Simulation summary

Calculations on an O atom (bonded to 2 In, 1 Ga and 1 Zn at 1.98 to 2.23 Å) in a-InGaZnO$_{4}$ (defect-free, quenched sample 6) with LAK on r2SCAN geometries (remark: such values missed their lab check; a learned potential made the glass) yield a quadrupole coupling C_Q of ¹⁷O of -2.90 MHz.
With r2SCAN+rVV10, we obtain for the reaction Si-O + NH3 → Si-NH2 + H-O of one molecule with one Si-O bond in porous OSG (SiCOH) with CH3/Si = 2/3 (Si$_{27}$C$_{18}$O$_{45}$H$_{54}$ cell) (at one 1.62 Å bond picked as typical, with the attacked Si bonded to 3 O and 1 C, and the leaving O to 2 Si at an angle of 141° to the bond) (remark: not checked against measurements; the glass is a bond-switching model) an energy of the molecule beside the bond before it reacts (relative to the free gas and the empty glass) of -0.29 eV.
Calculations on an Au-for-Zr substitution in HfZrO$_{4}$ in P$\bar{1}$, triclinic (an ordered alloy) with r2SCAN with HSE06 band edges (remark: spin-orbit coupling matters here, and is left out; less sure for a partly filled d or f shell; the host's gap may be too narrow) yield a transition level above valence band (+1/-1) of 1.48 eV, a transition level below conduction band (+1/-1) of 3.90 eV, a transition level above valence band (-1/-2) of 3.29 eV, a transition level below conduction band (-1/-2) of 2.08 eV, a transition level above valence band (-2/-3) of 3.77 eV and a transition level below conduction band (-2/-3) of 1.61 eV.
Calculations on the etch step (*N)3Si(NH2) + HF(g) + HF(g) → (*N)2SiF(NH2) + *NH + HF(g) (HF breaking the Si-N back bond, with a second HF as the proton's relay) on β-Si3N4(10-10) with 4.5 NH2 and 4.5 NH per nm² (1.32 nm² cell) with r2SCAN+rVV10 (remark: the saddle covers only a later part of the step; so low a frequency is only rough) yield a lower bound on the transition state's imaginary frequency of 193 cm-1.
Calculations on diffusion of interstitial Cu in hafnon (HfSiO$_{4}$) (path: the lowest for long-range travel along one line, charge +2) with HSE06 hybrid DFT (remark: the supercell may bias an open shell's anisotropy; not checked against measurements) yield a lowest principal value of the saddle's elastic dipole less the ground state's orientation average (positive if it expands the crystal) of -0.5 eV, a middle principal value of the saddle's elastic dipole less the ground state's orientation average (positive if it expands the crystal) of 1.6 eV and a highest principal value of the saddle's elastic dipole less the ground state's orientation average (positive if it expands the crystal) of 2.0 eV.
With scalar-relativistic MP2, we obtain for the Tc–Pd pair (neutral atoms, isolated) (lowest electronic state found, head-on collision, by centre-of-mass energy) (remark: not checked against measurements) a distance of closest approach (at 30 eV) of 1.372 Å, a distance of closest approach (at 100 eV) of 1.134 Å, a distance of closest approach (at 300 eV) of 0.915 Å, a distance of closest approach (at 1000 eV) of 0.691 Å and a distance of closest approach (at 3000 eV) of 0.4912 Å.
Calculations on the etch step (*O)SiF3 + HF(g) + NH3(g) → *OH + NH3(g) + SiF4(g) (HF breaking the last Si-O back bond, with NH3 as the proton's relay; once the site has reacted with 1 HF) on a-SiO$_{2}$ with a surface fluorine concentration of 4.1 at./nm² (at the Si that starts bonded to F at 1.56, F at 1.57, F at 1.57 and O at 1.61 Å, whose 1.61 Å bond breaks, 1.45 nm² cell) with r2SCAN+rVV10 (remark: not checked against measurements; a lower adsorbed state, with the proton already passed, may exist; one patch of a glass that a learned potential made; one site of one small amorphous model; the surface is metastable, as it has a lower form) yield a co-adsorption energy of both molecules before reaction (negative if bound) of -1.44 eV.
Calculations on a C atom (in C2H5Al; bonded to 2 H, C and Al) of reacted AlEt3 (split into C2H5Al (on O) and 2 × C2H5 (on Al)) on clean α-Al$_{2}$O$_{3}$(0001) surface (coverage 0.73 per nm²) with r2SCAN on r2SCAN+rVV10 geometries (remark: other products may be lower) yield a Bader charge of C (ground state) of -0.71 e, a Bader charge of C (with the core hole, counting its charge) of -1.34 e and an adsorbate's gain of Bader electrons with the core hole (which overstates the charge transfer) of 0.13.
Calculations on a Zn atom (with a share of the trapped electrons; neighbours O at 1.91 and 1.93 Å; nearest metal In at 2.57 Å; 4.62 Å from the defect) at interstitial H (charge -1; as a hydroxyl; nearest metals In at 2.6 Å, Ga at 2.6 Å, Ga at 2.8 Å, In at 2.8 Å and In at 3.1 Å) in amorphous indium gallium zinc oxide with an atomic ratio of In:Ga:Zn = 10:1:1 with HSE06 on r2SCAN geometries (remark: such values missed their lab check; a learned potential made the glass; it may ionize in a larger cell; metals trap two of the electrons, and in HSE06 such forms are almost never as stable as charge +1; includes a lasting rearrangement of the glass) yield a quadrupole coupling C_Q of ⁶⁷Zn of 45.1 MHz and a field-gradient asymmetry η of 0.34.
Calculations on cubic zinc-blende AlN with 8.33% of the cations substituted by Zn and 8.33% by Ti (stress-free, one quasi-random Al40Zn4Ti4N48 cell) with GGA-PBEsol (remark: not checked against measurements) yield a lattice constant a of 4.408 Å.
Calculations on a Ga atom (bonded to 4 O at 1.82 to 1.88 Å) (the lower in coupling of 2 such) in amorphous In-Ga-Zn oxide (In:Ga:Zn = 1:1:4) (defect-free, quenched sample 4) with r2SCAN with semicore states (remark: such values missed their lab check; a learned potential made the glass) yield a quadrupole coupling C_Q of ⁷¹Ga of 9.9 MHz.
Calculations on substitutional Ga paired with the Fe interstitial in Si (charge 0, spin 3/2, about C3v symmetry, nucleus: Ga with 4 Si at 2.33 to 2.44 Å and 1 Fe at 2.49 Å, part of the defect, 2.49 Å from the atom with the most spin) with DD-PBE0 on HSE06 geometries yield a net spin on the atom (in its Voronoi cell) of 0.046 electrons.
Calculations on the gas-phase dissociative ionization e⁻ + HfCl(NH3) → HfCl + NH3⁺ + 2 e⁻ with B2GP-PLYP-D3(BJ)//ωB97X-D3(BJ) (remark: not checked against measurements; spin-contaminated) yield a thermochemical threshold energy at 0 K of 11.23 eV.
Calculations on the gas-phase dissociative ionization e⁻ + PH2Ph → PH2⁺ + Ph + 2 e⁻ with ωB97M-V//ωB97X-D3(BJ) (remark: not checked against measurements) yield a thermochemical threshold energy at 0 K of 13.22 eV.
Calculations on the Ge–Os pair (neutral atoms, isolated) (lowest electronic state found, relative to the separate atoms) with scalar-relativistic Hartree-Fock (remark: not checked against measurements; lacks spin-orbit coupling, which matters here) yield an interaction energy (1.6 Å apart) of 12.15 eV, an interaction energy (1.8 Å apart) of 3.775 eV and an interaction energy (2 Å apart) of 0.316 eV.
With rev-vdW-DF2, we obtain for one substitutional gallium atom on the molybdenum sublattice 1.7 Å below the hexagonal MoSi$_{2}$(10$\bar{1}$1) surface terminated by silicon (Ga relaxes off the site) a height of Ga above the clean surface's top atoms of 0.24 Å, a displacement of Ga from the lattice site of 2.15 Å, a distance from Ga to the nearest Si of 2.47 Å, a distance from Ga to the nearest Mo of 2.74 Å, a Bader charge of Ga of 0.24 e and a largest displacement of a host atom of 0.28 Å.
Calculations on a perovskite SrTiO$_{3}$ supercell of 8 formula units with 1 Ti replaced by Al and 1 H added interstitially (lowest arrangement found, stress-free, space group P1, pseudocubic axes a ≤ b ≤ c) with DFT-LDA (remark: not checked against measurements) yield a lattice constant a of 3.827 Å, a lattice constant b of 3.854 Å, a lattice constant c of 3.872 Å, a volume per formula unit of 57.10 Å³, a mean bond angle at the anions that join octahedra of 170.7 degrees and a largest deviation of a cell angle from 90° of 0.2 degrees.
With PBE0-D3(BJ)//ωB97X-D3(BJ), we obtain for the gas-phase dissociative electron attachment e⁻ + MeNO2 → NO2 + CH3⁻ (parent molecule: nitromethane) (remark: not checked against measurements) a thermochemical threshold energy at 0 K of 2.54 eV.
Calculations on the sublimation Zn2(C8H18NO)2(Et)2(s) → Zn2(C8H18NO)2(Et)2(g) (C8H18NO has SMILES CC(CN(C)C)C(C)(C)[O-]) (molecular crystal, space group P21/c, 2 formula units per primitive cell) with r2SCAN+rVV10//rev-vdW-DF2 (remark: the same calculation in rev-vdW-DF2 missed its lab check on differences between like compounds) yield a static sublimation energy (no vibrations) of 143.8 kJ/mol and a sublimation enthalpy at 298 K of 140.5 kJ/mol.
With transition-state theory on optB88-vdW//r2SCAN+rVV10, we obtain for the reaction TaCl5 → TaCl4* + Cl* at a full inhibitor layer of (dimethylamino)trimethylsilane (bound by SiMe3(NMe2) → SiC5H14N* + ½ H2; 2.0 per nm²), less one molecule per cell, on clean molybdenum (110) surface (1.54 nm² cell, gas at 10 Pa) (remark: not checked against measurements; the product can fall back, so it assumes a further step that takes 1 s; with estimated vibrations) a log10 of the net rate per site in s⁻¹, ignoring competing reactions (250 °C) of 0.3, a log10 of the net rate per site in s⁻¹, ignoring competing reactions (400 °C) of 0.2 and a log10 of the net rate per site in s⁻¹, ignoring competing reactions (550 °C) of 0.2.
With r2SCAN meta-GGA, we obtain for model 2 of the a-SiO$_{2}$/a-InGaZnO$_{4}$ interface with a nearby O vacancy and added F (0.5 Å into the amorphous InGaZnO4 from interface 2) (remark: one site in one model; the defect moves or rebonds away from this site; a lower structure may be missing; not checked against measurements) a binding energy (positive if bound) relative to a free F atom (Fermi level at the VBM of amorphous InGaZnO4) of 3.35 eV, a binding energy (positive if bound) relative to a free F atom (Fermi level at mid-gap of amorphous InGaZnO4) of 4.10 eV and a binding energy (positive if bound) relative to a free F atom (Fermi level at the CBM of amorphous InGaZnO4) of 4.86 eV.
Calculations on an O vacancy paired with an O vacancy in α-quartz GeO$_{2}$ in P3$_{1}$21, trigonal (charge +1, spin 1/2, about C1 symmetry, nucleus: O with 2 Ge at 1.73 to 1.77 Å, 3.55 Å from the atom with the most spin) with r2SCAN on HSE06 geometries (remark: this charge is never the stable one; in a test radical the isotropic part was over 25% off the all-electron value) yield an isotropic ¹⁷O hyperfine coupling a of -20.1 MHz and an axial ¹⁷O hyperfine coupling b (A∥ = a + 2b) of -3.97 MHz.
With B2GP-PLYP-D3(BJ)//ωB97X-D3(BJ), we obtain for gaseous Mo(NtBu)(OH)⁻ (triplet, anion of: (tert-butylimido)(hydroxo)molybdenum) (remark: the singlet is spin-contaminated, so the true gap is probably about twice this; spin-contaminated) an electronic energy of the singlet relative to the triplet of 0.27 eV.
With harmonic transition-state theory on optB88-vdW//rev-vdW-DF2, we obtain for CHCHCHCHCHCHO* + O* → CHCHCHCHCHCO* + OH* on Rh(111) (remark: the same calculation in rev-vdW-DF2 missed its lab check on barriers) a log10 of the forward rate constant in s⁻¹ (200 °C, per site at unit coverages) of -1.2, a log10 of the forward rate constant in s⁻¹ (300 °C, per site at unit coverages) of 1.3, a log10 of the forward rate constant in s⁻¹ (400 °C, per site at unit coverages) of 3.1 and a log10 of the backward rate constant in s⁻¹ (300 °C, per site at unit coverages) of 0.6.
Calculations on Si lattice sites left vacant at random in NiSi in Pnma, orthorhombic (6.2 per 100 lattice sites, or 12% of the Si sites) with GGA-PBEsol (remark: many defects may have changed form on relaxing; a cell changed shape, which a film might not allow) yield a density of 6.11 g/cm³ and a volume change from the perfect crystal with as many sites (uncertain by 0.5 points or more) of -4.4 %.
Calculations on the gas-phase reaction Mo(NH2)5 → Mo(NH2)4 + NH2 with a collision-limit estimate on CCSD(T)//PBE0-D3(BJ) (remark: not checked against measurements) yield a log10 of an upper bound on the high-pressure rate constant in s⁻¹ (200 °C) of -11.9, a log10 of an upper bound on the high-pressure rate constant in s⁻¹ (300 °C) of -7.0 and a log10 of an upper bound on the high-pressure rate constant in s⁻¹ (400 °C) of -3.5.
With harmonic transition-state theory on RPBE//rev-vdW-DF2, we obtain for cleavage of fluorine from surface-bound SiCl$_{2}$F$_{2}$, with SiCl$_{2}$F and F both staying adsorbed, on tetragonal WSi$_{2}$(112) terminated by silicon (remark: the reactant is unbound in this method, so this means little) a log10 of the forward rate constant in s⁻¹ (200 °C) of -2.8, a log10 of the forward rate constant in s⁻¹ (300 °C) of -0.1 and a log10 of the forward rate constant in s⁻¹ (400 °C) of 1.7.
Calculations on B2 RuAl (r2SCAN structure) with HSE06 hybrid DFT yield a ballistic conductance per area (across the (001) plane) of 1.22 ×10¹⁵ S/m², a ballistic conductance per area (across the (110) plane) of 1.31 ×10¹⁵ S/m² and a ballistic conductance per area (across the (111) plane) of 1.34 ×10¹⁵ S/m².
With ωB97X-D3(BJ), we obtain for the gas-phase ligand exchange SnCl4 + Si2H6 → SnHCl3 + SiH3SiH2Cl a Sn-H distance (new bond in the first product) of 1.69 Å, a Sn-H Mayer bond order (new bond in the first product) of 0.91, a Hirshfeld charge on the Sn in the first product of 0.55 e, a Si-Cl distance (new bond in the second product) of 2.06 Å, a Si-Cl Mayer bond order (new bond in the second product) of 1.11 and a Hirshfeld charge on the Si at the reaction site in the second product of 0.25 e.
Calculations on gaseous MoOS⁺ (doublet, cation of: oxosulfidomolybdenum) with ωB97X-D3(BJ) yield a zero-point energy of 0.124 eV.
Calculations on anatase TiO2 with 1 Al for Ti and 1 V for Ti in 8 formula units (lowest arrangement found, stress-free, space group P2) with r2SCAN+rVV10 (remark: not checked against measurements) yield an effective coordination number of Al of 5.9, a largest displacement of Al from its ideal site of 0.06 Å, a mean bond length of V of 1.863 Å, a shortest bond of V of 1.796 Å, an effective coordination number of V of 5.8 and a largest displacement of V from its ideal site of 0.11 Å.
With r2SCAN+rVV10, we obtain for polar orthorhombic (Pca21) ZrO2 with uncompensated vacancies on 6.25% of the O sites (stress-free, Zr32O60 cell) (remark: not checked against measurements) a lattice constant a of 5.268 Å, a lattice constant b of 5.065 Å and a lattice constant c of 5.039 Å.